First-principles data

| Crystal | Method | Remark | Log10 of the forward rate constant in s⁻¹ (200 °C, per site at unit coverages) | Log10 of the forward rate constant in s⁻¹ (300 °C, per site at unit coverages) | Log10 of the forward rate constant in s⁻¹ (400 °C, per site at unit coverages) | Log10 of the backward rate constant in s⁻¹ (300 °C, per site at unit coverages) |
|---|---|---|---|---|---|---|
| CH3C(O)O* + O* → CH2C(O)O* + OH* on Ru(0001) | harmonic transition-state theory on optB88-vdW//rev-vdW-DF2 | the same calculation in rev-vdW-DF2 missed its lab check on barriers; the barrier may be too low, as DFT didn't follow the whole path | -7.0 | -3.6 | -1.2 | 4.6 |